Simulation summary

According to rMS-RPBEl, BaAg2AlSe4 [I-42m, No. 121] has an electronic density of states near the Fermi level (within about 0.2 eV) of 0.364 states/eV per atom.
At the DFT (PBEsol) level, AlB2-type NbB2 [P6/mmm, No. 191] (sheared by +6.75% between the [1-100] and [11-20] axes) shows an electronic density of states near the Fermi level (within about 0.2 eV) of 0.332 states/eV per atom, a mean Fermi velocity ⟨v_F⟩ of 8.195 10⁵ m/s, an elastic strain energy of 32.38 meV per atom and a shear stress component of 16.91 GPa.
At the r²SCAN+rVV10 level, Cr4NiGaC2 [P-6m2, No. 187] shows an electronic density of states near the Fermi level (within about 0.2 eV) of 0.957 states/eV per atom.
According to rev-vdW-DF2, WSnS2Se2 [R3m, No. 160] (P = 3 GPa) has an electronic density of states near the Fermi level (within about 0.2 eV) of 0.321 states/eV per atom.
At the DFT-LDA level, FeB-type MnB [Pnma, No. 62] (-0.75% isotropic strain within the (010) plane) shows an electronic density of states near the Fermi level (within about 0.2 eV) of 0.777 states/eV per atom, a spin polarization near the Fermi level of 31.19 % and a maximum local spin moment of 1.682 μ_B.
According to r2SCAN meta-GGA, TaNi7 [Fm-3m, No. 225] has an electronic density of states near the Fermi level (within about 0.2 eV) of 0.860 states/eV per atom, a spin polarization near the Fermi level of -75.38 % and a maximum local spin moment of 0.970 μ_B.
At the N12 level, Nb2CoAl3 [R-3m] shows an electronic density of states near the Fermi level (within about 0.2 eV) of 0.777 states/eV per atom, an isotropic shear modulus μ (Hill approximation) of 136.2 GPa, a VRH Young's modulus of 326.1 GPa, an elastic stiffness c11 of 364.1 GPa, an elastic stiffness c12 of 55.24 GPa and an elastic stiffness c13 of 110.2 GPa.
According to r²SCAN+SOC, Pt5InGe [P4/mmm, No. 123] has an electronic density of states near the Fermi level (within about 0.2 eV) of 0.452 states/eV per atom.